Relaxed structures from a DFT study of these cases:
- an As vacancy with added F near the interface of Al2O3 on As-terminated GaAs(001)
- an As vacancy near the interface of Al2O3 on As-terminated GaAs(001)

They can include metastable forms and reference structures, such as a clean host or a free molecule. Learned potentials proposed many of the starting structures, and made any amorphous part.

A periodic cell (Al56As55FGa48H4O78, charge +1, net moment 1 μB), relaxed in r2SCAN:
242
Lattice="11.3358 0 0 0 11.3358 0 -0.0883 -0.3394 31.3893" pbc="T T T"
As 9.637 3.465 0.053
As 3.652 3.518 0.274
As 1.139 6.525 0.272
As 7.563 7.31 0.299
As 0.885 0.397 0.386
H 0.075 5.47 0.527
As 10.342 10.014 0.553
As 4.878 10.144 0.748
As 6.589 0.581 0.925
Ga 8.604 5.284 1.391
Ga 11.189 2.514 1.614
Ga 5.411 2.676 1.748
Ga 2.729 5.269 1.692
Ga 0.065 8.07 1.808
Ga 5.933 8.175 1.877
Ga 2.785 11.018 1.882
Ga 8.606 10.935 2.082
As 7.11 3.967 2.996
As 4.275 6.73 3.044
As 9.877 6.674 3.116
As 1.349 3.842 3.152
As 1.479 9.478 3.245
As 4.161 1.161 3.28
As 9.975 1.155 3.293
As 7.183 9.529 3.455
Ga 5.692 5.319 4.486
Ga 11.311 5.291 4.549
Ga 8.453 2.57 4.564
Ga 2.913 8.067 4.604
Ga 0.049 10.965 4.621
Ga 2.756 2.541 4.673
Ga 8.598 8.035 4.71
Ga 5.646 11.035 4.652
As 7.101 1.111 6.016
As 4.28 3.939 5.99
As 9.9 3.919 6.022
As 1.447 6.674 5.989
As 7.083 6.666 6.034
As 9.997 9.534 6.048
As 4.264 9.551 6.028
As 1.427 1.044 6.069
Ga -0.015 2.472 7.419
Ga 5.678 2.514 7.419
Ga 2.868 5.312 7.433
Ga 0.085 8.116 7.431
Ga 5.71 8.146 7.414
Ga 8.539 10.984 7.397
Ga 8.505 5.292 7.469
Ga 2.862 10.966 7.464
As 9.942 1.046 8.85
As 4.298 1.071 8.848
As 1.438 3.873 8.828
As 4.299 6.738 8.838
As 9.958 6.728 8.838
As 7.132 9.565 8.826
As 7.101 3.869 8.887
As 1.469 9.527 8.879
Ga 0.018 5.285 10.232
Ga 8.556 8.156 10.245
Ga 0.021 10.944 10.249
Ga 5.745 11.003 10.246
Ga 8.53 2.441 10.278
Ga 2.857 2.47 10.251
Ga 5.706 5.333 10.259
Ga 2.924 8.141 10.279
As 1.457 1.01 11.646
As 1.471 6.691 11.625
As 7.18 1.002 11.74
As 4.285 3.917 11.657
As 9.916 3.897 11.675
As 7.161 6.727 11.676
As 4.357 9.587 11.677
As 9.93 9.563 11.707
Ga -0.016 2.409 12.989
Ga 5.755 2.515 13.01
Ga 0.04 8.089 12.997
Ga 2.826 5.286 13.083
Ga 8.556 5.342 13.149
Ga 5.833 8.214 13.07
Ga 2.934 10.994 13.08
Ga 8.554 10.901 13.266
As 4.372 1.146 14.436
As 1.425 3.731 14.409
As 4.306 6.859 14.401
As 1.465 9.502 14.385
As 10.067 6.72 14.511
As 9.973 1.109 14.57
As 7.117 3.877 14.574
As 7.176 9.417 14.753
Ga 5.266 5.045 15.622
Ga -0.042 5.03 15.837
Ga 0.289 11.086 15.804
Ga 2.891 2.453 15.911
Ga 2.883 8.212 15.899
Ga 5.729 11.076 15.903
Ga 8.548 2.488 16.095
Ga 8.728 7.908 16.232
As 1.979 6.083 16.949
As 10.055 9.799 17.087
As 3.762 10.2 17.175
As 1.972 0.642 17.351
As 3.761 4.361 17.367
As 7.107 1 17.505
As 9.934 3.885 17.527
H 6.064 2.097 17.725
Al 8.862 6.041 17.995
H 1.573 6.325 18.386
F 7.085 6.095 18.562
Al 10.004 9.878 19.474
Al 4.187 10.299 19.576
O 9.481 6.192 19.671
O 10.907 8.333 19.954
O 5.272 0.367 20.067
O 8.347 10.163 20.051
O 4.952 8.914 20.233
O 2.481 10.437 20.158
Al 7.201 0.162 20.294
O 2.636 2.034 20.304
Al 6.981 6.249 20.307
O 2.279 7.526 20.251
Al 1.21 9.105 20.406
O -0.001 10.693 20.429
Al 1.399 0.627 20.467
O 8.139 1.712 20.525
O 5.367 3.244 20.482
Al 4.349 1.794 20.624
O 0.166 2.017 20.571
O 0.26 4.738 20.584
O 5.199 6.152 20.581
Al 4.065 7.553 20.708
O 2.758 4.707 20.792
O 7.759 4.711 20.764
Al 1.512 5.981 20.811
Al 1.419 3.334 20.935
Al 9.757 4.845 20.894
O 7.776 7.669 20.92
Al 7.102 3.122 20.971
Al 9.629 7.502 20.993
Al 4.469 4.656 21.229
Al 9.896 1.716 21.268
Al 7.789 9.232 21.849
O 9.578 3.323 22.017
O 9.573 9.004 22.112
O 7.179 10.947 22.101
O 9.807 6.121 22.174
O 1.039 9.095 22.171
O 1.654 0.652 22.32
O 4.32 1.632 22.388
Al 10.915 10.21 22.395
O 10.073 0.471 22.48
O 1.305 6.411 22.529
O 3.767 7.64 22.46
O 6.92 2.802 22.705
O 1.392 3.484 22.875
O 4.754 4.475 22.914
Al 2.082 7.957 23.011
O 3.936 10.173 23.046
Al 3.278 0.359 23.059
O 6.638 8.567 23.18
Al 4.887 8.804 23.247
Al 8.515 3.073 23.444
Al 5.368 2.49 23.54
Al 1.28 1.854 23.611
Al 1.272 5.1 23.719
Al 7.49 0.232 23.756
Al 9.523 5.961 23.898
O 11.186 10.399 24.191
O 8.598 1.566 24.276
O 5.963 0.868 24.402
O 8.46 4.545 24.352
O 8.722 7.416 24.431
O 2.676 1.155 24.525
Al 10.006 0.441 24.601
Al 4.557 5.03 24.629
O 2.724 5.587 24.621
O 8.633 10.43 24.57
O 11.243 1.854 24.653
O 11.068 5.392 24.665
O 2.016 8.488 24.682
Al 6.681 7.679 24.828
O 4.895 8.25 24.936
O 4.904 3.287 25.001
O 6.247 5.936 25.021
Al 9.074 8.895 25.345
Al 0.742 9.541 25.393
Al 7.473 4.912 25.844
Al 3.454 8.996 25.802
O 4.201 10.587 26.002
Al 5.581 0.327 26.053
Al 2.816 0.554 26.218
O 7.533 8.518 26.264
O 10.691 8.765 26.281
Al -0.05 2.006 26.446
Al 2.709 6.028 26.404
O 1.85 10.372 26.409
O 10.268 0.527 26.529
O 4.131 5.038 26.514
Al 10.795 5.141 26.498
O 8.965 5.641 26.612
O 1.685 1.899 26.839
Al 4.707 3.38 26.768
O 4.441 1.505 26.874
O 6.973 0.032 26.967
O 10.576 3.492 26.994
O 6.543 3.842 26.972
O 1.11 5.618 26.979
O 3.146 7.684 26.973
Al 7.679 8.412 27.993
Al 11.094 8.69 28.105
Al 10.305 0.314 28.301
O 3.733 3.156 28.446
Al 8.812 5.675 28.396
O 7.392 6.744 28.486
Al 1.717 2.377 28.586
O 9.38 8.604 28.614
Al 6.928 0.141 28.683
O 11.181 1.78 28.719
Al 6.805 3.579 28.746
O 10.528 5.538 28.678
O 1.022 7.632 28.689
O 0.172 10.342 28.677
Al 4.427 1.399 28.777
Al 2.946 7.715 28.767
O 8.471 4.038 28.895
Al 1.026 5.75 28.914
O 5.129 -0.23 29.032
O 6.225 1.94 29.005
O 8.785 0.005 29.147
O 2.64 0.893 29.076
Al 10.518 3.552 29.068
O 2.894 5.902 29.075
O 1.041 3.906 29.16
O 7.081 9.526 29.247
O 4.826 7.786 29.303
O 5.649 4.864 29.405
O 2.937 9.433 29.385
Al 3.892 4.502 29.644
Al 1.738 10.742 29.555
Al 6.094 6.572 29.747
Al 4.756 9.543 29.748
Al 8.78 9.706 29.977
H 6.884 0.405 30.859

A periodic cell (Al56As55FGa48H4O78, charge +1, net moment 1 μB), relaxed in r2SCAN:
242
Lattice="11.3358 0 0 0 11.3358 0 -0.0883 -0.3394 31.3893" pbc="T T T"
As 10.145 4.005 0.201
As 3.617 3.548 0.274
As 1.238 6.637 0.274
As 7.526 7.336 0.32
As 0.87 0.398 0.387
H 11.252 5.149 0.365
As 10.319 10.021 0.558
As 4.848 10.15 0.745
As 6.552 0.58 0.929
Ga 8.51 5.415 1.56
Ga 11.301 2.475 1.723
Ga 5.36 2.678 1.747
Ga 2.73 5.306 1.706
Ga 0.07 8.08 1.817
Ga 5.897 8.199 1.901
Ga 2.768 11.026 1.901
Ga 8.576 10.93 2.085
As 7.072 3.957 3.013
As 4.26 6.754 3.074
As 1.382 3.878 3.207
As 9.889 6.724 3.179
As 4.145 1.171 3.299
As 9.932 1.174 3.29
As 1.463 9.495 3.265
As 7.162 9.543 3.474
Ga 5.679 5.35 4.518
Ga 8.441 2.595 4.604
Ga 11.306 5.304 4.604
Ga 2.899 8.091 4.639
Ga 0.038 10.995 4.638
Ga 2.774 2.559 4.725
Ga 5.636 11.054 4.682
Ga 8.587 8.083 4.761
As 7.09 1.131 6.039
As 4.287 3.964 6.023
As 1.439 6.697 6.018
As 1.413 1.068 6.085
As 9.888 3.935 6.052
As 7.079 6.687 6.054
As 4.253 9.572 6.05
As 9.987 9.581 6.075
Ga 5.699 8.165 7.448
Ga 8.526 11.013 7.446
Ga 5.675 2.535 7.46
Ga 11.311 2.487 7.46
Ga 2.861 5.332 7.471
Ga 8.492 5.313 7.507
Ga 0.07 8.145 7.459
Ga 2.846 10.986 7.494
As 4.285 1.09 8.865
As 9.93 1.071 8.887
As 1.428 3.892 8.851
As 7.094 3.889 8.915
As 4.292 6.756 8.863
As 9.944 6.758 8.852
As 1.454 9.547 8.897
As 7.118 9.585 8.852
Ga 2.847 2.484 10.284
Ga 8.518 2.466 10.327
Ga 0.005 5.314 10.255
Ga 5.698 5.351 10.296
Ga 2.908 8.161 10.305
Ga 8.545 8.176 10.284
Ga 0.008 10.957 10.29
Ga 5.725 11.023 10.282
As 1.464 6.705 11.64
As 1.443 1.03 11.668
As 4.275 3.929 11.679
As 9.902 3.946 11.692
As 7.144 6.75 11.703
As 4.323 9.609 11.691
As 9.92 9.577 11.738
As 7.168 1.014 11.765
Ga 11.291 2.437 12.995
Ga 5.742 2.525 13.042
Ga 0.039 8.097 13.028
Ga 2.814 5.296 13.112
Ga 5.812 8.253 13.088
Ga 2.901 11.003 13.124
Ga 8.544 5.381 13.199
Ga 8.54 10.917 13.317
As 1.419 3.73 14.421
As 4.296 6.865 14.411
As 1.435 9.511 14.429
As 4.365 1.145 14.461
As 10.001 1.125 14.567
As 7.117 3.88 14.598
As 10.065 6.755 14.557
As 7.174 9.39 14.763
Ga 5.26 5.044 15.63
Ga 2.872 2.434 15.939
Ga 11.289 5.031 15.85
Ga 2.87 8.207 15.913
Ga 0.192 11.008 15.896
Ga 5.744 11.058 15.905
Ga 8.555 2.458 16.115
Ga 8.849 8.023 16.339
As 1.975 6.074 16.961
As 9.67 10.178 17.121
As 3.764 10.188 17.174
As 1.947 0.61 17.365
As 3.761 4.349 17.377
As 7.065 1.019 17.528
As 9.928 3.882 17.535
H 5.964 2.097 17.689
Al 8.877 6.063 17.966
H 1.556 6.308 18.397
F 7.09 6.095 18.538
Al 10.021 9.853 19.409
Al 4.2 10.28 19.564
O 9.479 6.189 19.654
O 10.93 8.313 19.946
O 5.271 0.349 20.058
O 8.361 10.124 20.091
Al 7.214 0.147 20.24
O 2.308 7.523 20.239
O 2.499 10.42 20.155
O 2.646 2.031 20.281
Al 7.007 6.234 20.28
O 4.973 8.915 20.264
Al 1.409 0.612 20.41
Al 1.223 9.094 20.388
O 0.006 10.672 20.429
O 8.16 1.693 20.511
O 0.178 2.003 20.548
O 5.376 3.227 20.463
Al 4.356 1.778 20.595
O 0.275 4.729 20.553
O 5.22 6.138 20.568
O 7.772 4.689 20.739
Al 4.089 7.538 20.696
O 2.77 4.702 20.767
Al 9.767 4.828 20.846
Al 1.524 5.978 20.767
Al 7.114 3.1 20.933
Al 1.431 3.325 20.89
O 7.786 7.648 20.922
Al 9.641 7.494 20.973
Al 9.908 1.698 21.238
Al 4.481 4.64 21.196
Al 7.812 9.243 21.8
O 9.597 3.309 21.992
O 9.825 6.099 22.141
O 9.589 8.979 22.124
O 7.172 10.948 22.084
O 1.061 9.085 22.158
O 1.667 0.637 22.285
Al 10.93 10.193 22.35
O 4.325 1.612 22.366
O 10.086 0.464 22.475
O 1.323 6.404 22.494
O 3.792 7.62 22.453
O 6.925 2.795 22.676
O 1.406 3.475 22.84
O 4.75 4.443 22.89
Al 3.281 0.342 23.03
Al 2.104 7.948 22.983
O 3.919 10.148 23.1
O 6.662 8.569 23.169
Al 4.911 8.795 23.218
Al 8.521 3.061 23.402
Al 5.369 2.492 23.503
Al 1.291 1.843 23.556
Al 7.484 0.227 23.727
Al 1.286 5.087 23.665
Al 9.527 5.947 23.847
O 11.191 10.383 24.162
O 8.598 1.562 24.252
O 8.475 4.529 24.328
O 5.962 0.863 24.387
O 8.73 7.386 24.427
Al 10.01 0.431 24.521
O 2.675 1.148 24.502
O 11.252 1.849 24.602
Al 4.563 5.017 24.596
O 11.075 5.374 24.62
O 2.728 5.568 24.593
O 8.635 10.429 24.555
O 2.026 8.459 24.669
Al 6.699 7.669 24.799
O 4.916 8.235 24.918
O 4.933 3.282 24.986
O 6.253 5.922 24.997
Al 9.085 8.889 25.306
Al 0.752 9.526 25.355
Al 7.479 4.896 25.804
Al 3.476 8.974 25.763
Al 5.58 0.316 26.028
O 4.197 10.573 26.01
Al 2.81 0.534 26.185
O 7.554 8.5 26.251
O 10.7 8.758 26.257
Al -0.037 1.996 26.371
Al 10.801 5.131 26.422
Al 2.709 6.027 26.362
O 1.832 10.369 26.39
O 10.275 0.543 26.512
O 4.123 5.025 26.498
O 8.972 5.599 26.607
Al 4.714 3.373 26.744
O 1.675 1.875 26.836
O 4.443 1.499 26.859
O 1.1 5.627 26.946
O 6.966 0.024 26.955
O 10.61 3.485 26.967
O 6.558 3.844 26.964
O 3.152 7.675 26.956
Al 7.704 8.398 27.977
Al 11.107 8.702 28.069
Al 10.307 0.331 28.276
O 3.746 3.147 28.438
Al 8.818 5.635 28.385
O 7.423 6.73 28.505
Al 1.718 2.366 28.572
O 9.401 8.614 28.601
Al 6.928 0.123 28.666
Al 6.816 3.564 28.723
O 10.528 5.517 28.692
O 1.019 7.627 28.669
Al 2.945 7.709 28.748
O 0.17 10.353 28.67
Al 4.432 1.389 28.753
O 11.156 1.794 28.767
O 8.506 3.979 28.915
Al 1.027 5.748 28.861
O 5.131 -0.239 29.032
O 6.234 1.93 29.003
Al 10.54 3.559 28.95
O 8.789 0.028 29.143
O 2.642 0.892 29.082
O 1.052 3.909 29.118
O 2.889 5.897 29.063
O 7.106 9.521 29.23
O 4.831 7.783 29.296
O 5.665 4.854 29.4
O 2.928 9.428 29.374
Al 1.735 10.742 29.541
Al 3.897 4.498 29.625
Al 6.098 6.567 29.742
Al 4.74 9.537 29.741
Al 8.801 9.721 29.947
H 6.85 0.39 30.861

A periodic cell (Al56As55FGa48H4O78, charge +1, net moment 1 μB), relaxed in r2SCAN:
242
Lattice="11.3358 0 0 0 11.3358 0 -0.0883 -0.3394 31.3893" pbc="T T T"
As 9.628 3.472 0.046
As 3.648 3.524 0.27
As 1.115 6.523 0.261
As 7.561 7.321 0.308
As 0.88 0.409 0.381
H 0.049 5.469 0.511
As 10.337 10.029 0.557
As 4.864 10.16 0.743
As 6.574 0.593 0.923
Ga 8.584 5.29 1.393
Ga 11.166 2.522 1.621
Ga 2.709 5.272 1.684
Ga 5.39 2.679 1.758
Ga 0.042 8.075 1.803
Ga 5.907 8.184 1.871
Ga 2.763 11.025 1.886
Ga 8.582 10.943 2.079
As 7.079 3.981 2.997
As 4.24 6.746 3.035
As 1.318 3.857 3.147
As 9.848 6.684 3.114
As 1.446 9.487 3.243
As 4.128 1.171 3.283
As 9.94 1.168 3.291
As 7.148 9.542 3.449
Ga 5.649 5.334 4.482
Ga 8.412 2.58 4.568
Ga 11.273 5.301 4.552
Ga 2.872 8.075 4.606
Ga 0.005 10.975 4.621
Ga 2.712 2.55 4.673
Ga 8.555 8.048 4.706
Ga 5.606 11.042 4.655
As 7.05 1.127 6.016
As 9.851 3.934 6.021
As 4.225 3.959 5.984
As 1.396 6.691 5.99
As 7.028 6.689 6.027
As 4.213 9.566 6.027
As 9.939 9.554 6.045
As 1.371 1.061 6.066
Ga 5.616 2.532 7.414
Ga 11.261 2.483 7.427
Ga 2.807 5.324 7.438
Ga 0.019 8.133 7.425
Ga 5.646 8.16 7.422
Ga 8.477 10.999 7.407
Ga 8.445 5.313 7.459
Ga 2.799 10.981 7.46
As 4.223 1.096 8.837
As 1.368 3.893 8.834
As 9.889 6.748 8.829
As 4.22 6.76 8.846
As 7.061 9.583 8.832
As 9.87 1.069 8.86
As 7.026 3.906 8.87
As 1.389 9.55 8.868
Ga 11.276 5.309 10.236
Ga 8.483 8.166 10.247
Ga 5.653 11.023 10.239
Ga 2.783 2.484 10.258
Ga 8.447 2.488 10.265
Ga 5.628 5.352 10.262
Ga 2.817 8.158 10.279
Ga 11.281 10.955 10.259
As 1.368 6.712 11.649
As 1.368 1.039 11.652
As 7.077 1.061 11.701
As 4.197 3.944 11.665
As 9.827 3.942 11.676
As 7.075 6.746 11.681
As 4.23 9.619 11.655
As 9.853 9.565 11.711
Ga 11.22 2.444 12.985
Ga 5.654 2.537 13.021
Ga 5.708 8.249 13.019
Ga 2.735 5.306 13.1
Ga 11.263 8.084 13.056
Ga 2.811 11.004 13.1
Ga 8.458 5.364 13.176
Ga 8.465 10.976 13.186
As 4.243 1.184 14.442
As 1.309 3.767 14.432
As 4.23 6.87 14.403
As 1.355 9.505 14.427
As 9.928 1.085 14.53
As 7.04 3.87 14.598
As 9.903 6.751 14.616
As 7.029 9.539 14.605
Ga 5.188 5.052 15.626
Ga 2.756 2.452 15.942
Ga 11.196 5.084 15.883
Ga 2.803 8.212 15.899
Ga 0.106 10.977 15.902
Ga 5.623 11.114 15.87
Ga 8.447 2.365 16.052
Ga 8.537 8.223 16.13
As 1.896 6.096 16.982
As 3.693 10.2 17.166
As 9.583 10.176 17.167
As 1.863 0.6 17.382
As 3.68 4.364 17.378
As 6.987 0.995 17.527
As 10.011 3.601 17.477
H 5.901 2.093 17.7
H 1.487 6.341 18.416
F 7.332 6.355 18.488
Al 8.724 5.177 18.639
Al 10.019 9.789 19.434
Al 4.219 10.258 19.541
O 9.7 5.988 19.842
O 10.933 8.264 19.971
O 5.306 0.302 20.092
O 8.358 10.057 20.126
O 7.638 4.648 20.204
Al 6.93 6.335 20.218
O 5.032 8.87 20.16
O 2.522 10.362 20.163
Al 7.235 0.099 20.283
O 2.708 1.959 20.281
O 2.347 7.486 20.253
Al 1.442 0.563 20.419
Al 1.231 9.053 20.403
O 0.026 10.63 20.432
O 8.209 1.65 20.497
O 5.408 3.188 20.456
O 5.215 6.148 20.548
Al 4.41 1.74 20.619
O 0.24 1.99 20.593
O 0.488 4.659 20.611
Al 4.107 7.566 20.705
Al 7.164 3.08 20.834
O 2.897 4.629 20.82
Al 1.695 5.924 20.836
Al 1.578 3.245 20.964
O 7.875 7.566 20.966
Al 10.155 4.804 21.091
Al 9.714 7.429 21.061
Al 9.953 1.663 21.228
Al 4.587 4.613 21.224
Al 7.866 9.212 21.837
O 9.603 3.32 21.955
O 7.222 10.928 22.113
O 9.635 8.948 22.157
O 1.083 9.043 22.173
O 1.723 0.627 22.303
O 9.945 6.076 22.3
O 4.37 1.656 22.39
Al 10.967 10.176 22.385
O 10.128 0.448 22.472
O 1.412 6.36 22.54
O 3.834 7.651 22.456
O 6.989 2.884 22.605
O 1.471 3.455 22.901
O 4.868 4.485 22.915
Al 2.145 7.934 23.019
O 4.04 10.189 23.017
Al 3.349 0.36 23.055
O 6.702 8.541 23.167
Al 4.957 8.806 23.254
Al 8.552 3.073 23.408
Al 5.441 2.544 23.5
Al 1.328 1.811 23.605
Al 7.535 0.218 23.749
Al 1.36 5.072 23.762
Al 9.6 5.947 24.018
O 8.643 1.565 24.224
O 11.247 10.394 24.184
O 6.028 0.91 24.38
O 8.521 4.518 24.355
O 2.72 1.131 24.523
O 8.773 7.414 24.456
Al 10.054 0.434 24.576
O -0.054 1.849 24.635
Al 4.641 5.041 24.64
O 2.813 5.584 24.637
O 8.686 10.432 24.573
O 11.16 5.372 24.725
O 2.083 8.488 24.68
Al 6.752 7.674 24.828
O 4.959 8.245 24.938
O 4.974 3.294 24.994
O 6.319 5.929 25.021
Al 9.129 8.903 25.355
Al 0.802 9.539 25.392
Al 7.525 4.885 25.848
Al 3.515 8.998 25.807
Al 5.629 0.353 26.028
O 4.261 10.595 25.973
Al 2.866 0.55 26.218
O 7.582 8.532 26.265
O 10.748 8.764 26.279
Al -0.006 2.002 26.427
Al 2.794 6.023 26.427
O 1.914 10.36 26.413
O 10.314 0.526 26.516
O 4.221 5.044 26.527
Al 10.875 5.136 26.574
O 9.012 5.634 26.588
O 1.724 1.892 26.837
Al 4.765 3.376 26.768
O 7.017 0.056 26.947
O 4.479 1.51 26.864
O 10.619 3.474 27.004
O 6.6 3.824 26.976
O 1.21 5.588 27.004
O 3.209 7.686 26.977
Al 7.72 8.417 27.993
Al 11.14 8.687 28.107
Al 10.347 0.312 28.29
O 3.779 3.159 28.442
Al 8.854 5.685 28.375
O 7.432 6.747 28.479
Al 1.746 2.373 28.589
O 10.582 5.559 28.603
O 9.423 8.608 28.61
Al 6.966 0.144 28.666
O 11.223 1.769 28.733
O 1.073 7.631 28.682
O 0.212 10.341 28.67
Al 4.464 1.402 28.774
Al 6.855 3.578 28.755
Al 2.991 7.721 28.771
O 8.522 4.051 28.882
Al 1.083 5.75 28.936
O 5.165 -0.23 29.01
O 6.264 1.94 29.003
O 8.823 0.015 29.129
O 2.679 0.894 29.075
Al 10.549 3.528 29.075
O 2.948 5.908 29.096
O 1.066 3.903 29.17
O 7.124 9.539 29.237
O 4.868 7.8 29.295
O 5.697 4.862 29.406
O 2.968 9.439 29.383
Al 1.768 10.748 29.563
Al 3.941 4.497 29.652
Al 6.129 6.578 29.743
Al 4.784 9.554 29.747
Al 8.818 9.723 29.967
H 6.864 0.424 30.857

A periodic cell (Al56As55FGa48H4O78, charge +2), relaxed in HSE06:
242
Lattice="11.3358 0 0 0 11.3358 0 -0.0883 -0.3394 31.3893" pbc="T T T"
As 9.617 3.471 0.021
As 1.089 6.503 0.246
As 3.613 3.506 0.267
As 7.569 7.358 0.292
As 0.863 0.416 0.373
H 0.029 5.454 0.534
As 10.343 10.049 0.557
As 4.862 10.177 0.74
As 6.563 0.597 0.908
Ga 8.588 5.312 1.359
Ga 11.167 2.549 1.601
Ga 5.386 2.694 1.733
Ga 2.707 5.287 1.665
Ga 0.04 8.085 1.774
Ga 5.907 8.198 1.856
Ga 2.756 11.042 1.869
Ga 8.579 10.963 2.064
As 7.076 4.005 2.963
As 4.235 6.764 3.011
As 1.315 3.878 3.13
As 9.84 6.705 3.089
As 1.438 9.504 3.22
As 4.126 1.19 3.26
As 9.939 1.193 3.269
As 7.142 9.565 3.431
Ga 8.405 2.608 4.533
Ga 11.266 5.326 4.523
Ga 5.646 5.353 4.45
Ga 2.709 2.57 4.649
Ga 2.87 8.098 4.578
Ga 0.001 10.997 4.59
Ga 5.601 11.066 4.627
Ga 8.551 8.07 4.681
As 1.364 1.085 6.043
As 7.044 1.157 5.987
As 4.22 3.986 5.959
As 9.842 3.963 5.993
As 1.388 6.718 5.962
As 7.018 6.713 6.001
As 4.206 9.594 6.001
As 9.932 9.583 6.02
Ga 11.253 2.517 7.39
Ga 5.611 2.559 7.38
Ga 8.438 5.343 7.427
Ga 2.798 5.353 7.405
Ga 0.018 8.165 7.391
Ga 5.639 8.188 7.388
Ga 2.798 11.01 7.429
Ga 8.472 11.035 7.371
As 4.219 1.129 8.813
As 9.862 1.108 8.831
As 1.358 3.925 8.807
As 7.019 3.937 8.842
As 4.206 6.795 8.819
As 9.885 6.784 8.797
As 1.385 9.585 8.842
As 7.052 9.618 8.799
Ga 2.774 2.519 10.221
Ga 8.446 2.53 10.232
Ga 11.267 5.346 10.2
Ga 5.61 5.38 10.218
Ga 2.809 8.195 10.25
Ga 8.485 8.212 10.198
Ga 11.285 11.006 10.216
Ga 5.648 11.052 10.204
As 1.365 1.079 11.631
As 4.181 3.982 11.634
As 1.358 6.747 11.627
As 7.07 6.786 11.623
As 4.218 9.662 11.634
As 7.067 1.105 11.669
As 9.824 3.984 11.657
As 9.85 9.622 11.669
Ga 11.226 2.491 12.96
Ga 5.635 2.576 12.982
Ga 11.275 8.16 13.001
Ga 5.693 8.26 12.954
Ga 2.725 5.338 13.076
Ga 8.409 5.393 13.117
Ga 2.804 11.05 13.08
Ga 8.492 11.066 13.129
As 4.233 1.226 14.427
As 1.303 3.81 14.425
As 4.231 6.907 14.373
As 1.351 9.552 14.425
As 9.933 1.155 14.528
As 6.989 9.623 14.53
As 7.019 3.907 14.551
As 9.917 6.765 14.55
Ga 5.16 5.065 15.579
Ga 8.836 8.593 15.725
Ga 5.649 -0.12 15.873
Ga 2.75 2.488 15.937
Ga 11.197 5.127 15.885
Ga 2.808 8.235 15.868
Ga 0.123 11.055 15.891
Ga 8.436 2.457 16.027
As 1.911 6.133 16.948
As 3.723 10.225 17.137
As 9.544 10.308 17.194
As 1.9 0.61 17.401
As 9.906 3.784 17.433
As 3.672 4.413 17.358
As 6.987 1.1 17.524
H 5.878 2.178 17.656
H 1.521 6.411 18.374
F 7.152 6.442 18.62
Al 8.603 5.251 18.77
Al 10.052 9.821 19.461
Al 4.28 10.206 19.505
O 9.709 6.118 19.78
Al 6.418 7.288 19.991
O 10.908 8.309 19.976
O 5.105 8.609 19.958
O 5.356 0.223 20.128
O 8.42 10.109 20.145
O 2.612 10.247 20.177
O 2.747 1.939 20.296
O 8.139 4.351 20.259
O 2.229 7.428 20.252
Al 7.292 0.085 20.407
Al 1.207 9.041 20.422
O 0.105 10.623 20.411
Al 1.501 0.538 20.46
O 5.479 3.195 20.459
O 5.125 6.188 20.534
O 8.261 1.579 20.584
Al 4.46 1.727 20.624
O 0.271 1.933 20.617
O 0.357 4.604 20.654
Al 3.925 7.504 20.73
O 2.848 4.63 20.825
Al 7.241 3.027 20.883
Al 1.56 5.861 20.859
O 7.789 7.736 20.911
Al 1.537 3.225 20.99
Al 9.903 4.749 21.014
Al 9.649 7.424 21.021
Al 4.582 4.617 21.208
Al 10.002 1.641 21.319
Al 7.915 9.219 21.993
O 9.692 3.244 22.094
O 9.784 6.046 22.249
O 9.657 8.901 22.195
O 1.085 9.018 22.191
O 7.254 10.897 22.191
O 1.783 0.587 22.314
O 4.414 1.658 22.386
Al 10.985 10.122 22.446
O 10.178 0.384 22.511
O 3.776 7.706 22.454
O 7.019 2.856 22.644
O 1.35 6.331 22.559
O 1.482 3.411 22.919
O 4.855 4.481 22.904
O 4.18 10.223 22.905
Al 3.416 0.351 23.064
Al 2.087 7.881 23.064
O 6.682 8.507 23.215
Al 4.939 8.796 23.319
Al 5.46 2.553 23.506
Al 8.582 3.032 23.467
Al 1.352 1.765 23.619
Al 7.544 0.206 23.832
Al 1.319 5.025 23.769
Al 9.548 5.909 23.982
O 11.258 10.339 24.228
O 8.672 1.519 24.274
O 6.032 0.911 24.404
O 8.489 4.486 24.392
O 2.75 1.093 24.525
O 8.756 7.381 24.481
Al 10.08 0.388 24.609
Al 4.61 5.019 24.641
O 2.777 5.578 24.624
O 8.695 10.38 24.589
O -0.019 1.786 24.662
O 11.112 5.34 24.703
O 2.074 8.474 24.701
Al 6.735 7.641 24.871
O 4.955 3.282 24.99
O 6.289 5.909 25.046
O 4.926 8.22 24.974
Al 9.123 8.856 25.393
Al 0.796 9.502 25.449
Al 7.498 4.867 25.87
Al 3.485 8.99 25.857
O 4.263 10.579 25.942
Al 5.617 0.345 26.041
Al 2.872 0.525 26.223
O 7.572 8.5 26.293
O 10.739 8.729 26.316
Al 2.756 6.006 26.425
O 1.947 10.311 26.438
O 10.322 0.479 26.53
Al -0.004 1.96 26.459
O 4.172 5.013 26.511
Al 10.837 5.106 26.557
O 8.989 5.604 26.61
O 1.731 1.852 26.841
Al 4.742 3.358 26.767
O 7.009 0.037 26.942
O 4.465 1.487 26.866
O 10.612 3.444 26.998
O 6.561 3.807 26.986
O 1.166 5.581 26.988
O 3.182 7.659 26.995
Al 7.711 8.38 28.02
Al 11.12 8.655 28.145
Al 10.338 0.278 28.305
O 3.771 3.133 28.439
Al 8.833 5.641 28.392
O 7.418 6.713 28.492
Al 1.755 2.346 28.588
O 10.561 5.508 28.618
O 9.407 8.577 28.638
Al 6.954 0.112 28.659
O 11.223 1.742 28.708
O 1.054 7.599 28.7
O 0.204 10.31 28.683
Al 4.458 1.376 28.775
Al 6.821 3.554 28.762
Al 2.97 7.69 28.788
O 8.485 4.015 28.886
Al 1.062 5.719 28.926
O 5.152 -0.262 28.991
O 6.245 1.91 29.004
O 8.809 -0.016 29.131
O 2.678 0.87 29.085
Al 10.555 3.509 29.059
O 2.925 5.879 29.088
O 1.067 3.873 29.154
O 7.108 9.518 29.238
O 4.846 7.775 29.311
O 5.673 4.842 29.426
O 2.951 9.411 29.395
Al 3.916 4.473 29.65
Al 1.762 10.727 29.569
Al 4.767 9.532 29.749
Al 6.111 6.557 29.754
Al 8.794 9.699 29.985
H 6.847 0.431 30.843
